Computed values

With r2SCAN, we obtain for K3YIr2O9 (P63/mmc, #194) an E_above_hull of 0.0 meV per atom, a cohesive energy of 4.80 eV/atom, a mass density of 5.54 g/cm3 and a formation energy per atom including spin-orbit coupling of -1.714 eV/atom.